Compound  Symmetry  Theory  Remark  Enthalpy of formation [eV atom⁻¹]  observed
Au₈Sn  I4/mmm  GGA-PBEsol  -  0.0  -
AuCuPt₄  P4/mmm  r2SCAN+SOC  -  0.0  -
GaIn₂N₄Sc  Pm  GGA-PBEsol  -  -0.5  -
BaInZn  C2/m  HSE  doubtful: it includes the strain energy of another functional's geometry  -0.4  -
tetragonal In₂S₃  -  HSE  -  -0.7  formation enthalpy -355.8 kJ/mol (298 K)
PtTa2Te6  C2/m  rVV10  -  -0.3  -
InGaSSe2  R3m  r2SCAN+rVV10  doubtful: it includes the strain energy of another functional's geometry  -0.7  -
C₆Hf₃Ta₄V  P1  r²SCAN  -  -0.8  -
Ga₄InP₅  I4̄m2  PET-OMat-S (machine-learned potential)  -  -0.4  -
Co₂Sn₃  P6₃/mmc  MS-PBEl  doubtful: it includes the strain energy of another functional's geometry  0.0  -
PdAu3Al4  Cc  r²SCAN  -  -0.5  -
AlAsInSb  Pmn2₁  PET-MAD-S 1.6 (machine-learned potential)  -  -0.3  -
Ge₆SSeTe₄  P3m1  rVV10  -  -0.2  -
NiAgCu2In2  P3m1  optPBE-vdW  doubtful: it includes the strain energy of another functional's geometry  0.0  -
As₂La₈S₃Sb₃  C2/m  MACE-MPA-0 (machine-learned potential)  -  -1.7  -
As₂BaMgSn  Cmc2₁  r²SCAN  doubtful: it includes the strain energy of another functional's geometry  -0.8  -
Al₄IrNi₂Pt  I4mm  r²SCAN  -  -0.8  -
FeTi₄Zn  P4/mmm  LDA  doubtful: it includes the strain energy of another functional's geometry  -0.2  -
BaYPd2Ga2  P-3m1  HSE  doubtful: it includes the strain energy of another functional's geometry  -0.9  -
Al₃GaMg₄S₁₀  Cm  revTPSS  doubtful: it includes the strain energy of another functional's geometry  -1.2  -
Be₈HfZr₃  Fmmm  GGA-PBEsol  -  -0.2  -
AlGeNi  F4̄3m  LDA  doubtful: it includes the strain energy of another functional's geometry  -0.5  -
HfN₄Ti₂Zr  R3̄m  optB88-vdW  doubtful: it includes the strain energy of another functional's geometry  -2.0  -
BiSSbTe₂  Cm  optB88-vdW  doubtful: it includes the strain energy of another functional's geometry  -0.2  -